DFT results

| formula | symmetry | case | theory | remark | result |
|---|---|---|---|---|---|
| HfSnS₂Se₂ | P2/m | 2D sheet, 1 ML | PET-OMAD-S+D3(BJ) (machine-learned potential) | - | formation enthalpy -0.79 eV atom⁻¹ |
| Pb₂ZrTiO₆ | Pmm2 | substitutional Sb on the Pb site, substitution level 1/8 | DFT (PBE) | doubtful | total spin moment per cell 0.000 μB; largest on-site spin moment 0.000 μB |
| HfTi2MoN4 | P3m1 | Nb substituting for Hf, 1 in 4 | optB88-vdW | - | density of states within about 0.4 eV of the Fermi energy 0.501 states/eV per atom |
| Hf3ZrSe8 | C2/m | sheet, 2 layers | r2SCAN+rVV10 | - | EA 5.08 eV |